Calculated properties

crystal; space group; case; theory; remark; formation energy [eV]
Nb₃Mo₄; No. 160; neutral V_Mo defect (next to 7 Mo and 7 Nb), supercell of 28 atoms, under molybdenum-rich conditions; MS-B86bl; doubtful: it includes the strain energy of another functional's geometry; 4.65